First-principles data

[PBE0-D3(BJ)] gas-phase reaction CBr3 → CBr2 + Br: initial-state C-Br bond length for the ligand that is lost = 1.862 Å, Σ(Wiberg-Mayer bond orders) to the leaving ligand = 1.12, relaxed force constant of the bond that breaks = 281 N/m, sum of Bader atomic charges over the leaving ligand in the reactant = 0.04 e, electronic dissociation energy to frozen fragments = 267 kJ mol⁻¹
[PBE0-D3(BJ)] gas-phase reaction CBr → C + Br: initial-state C-Br bond length for the ligand that is lost = 1.812 Å, Σ(Wiberg-Mayer bond orders) to the leaving ligand = 1.68, relaxed force constant of the bond that breaks = 338 N/m, sum of Bader atomic charges over the leaving ligand in the reactant = 0.01 e, electronic dissociation energy to frozen fragments = 361 kJ mol⁻¹